## (100) face of Si0.5Ge0.5 with a dimer reconstruction of 2×1 periodicity and one chemisorbed hydrogen per dimer atom, recoil ejection of GeH from the surface, kick along the outward normal to the group GeH as a whole, which has 3 Ge-Si bonds to the surface and whose Ge lies 1.49 Å below the highest atom, 1.22 nm² cell at 0 K, one trajectory after a recoil of 9.832 eV
r2SCAN molecular dynamics results
normal kinetic energy of GeH at 10.2 fs: 8.95 eV
normal kinetic energy of GeH at 21.53 fs: 6.95 eV
normal kinetic energy of GeH at 34.14 fs: 4.81 eV
normal kinetic energy of GeH at 49.46 fs: 3.36 eV
normal kinetic energy of GeH at 67.21 fs: 2.55 eV
normal kinetic energy of GeH at 87.93 fs: 1.88 eV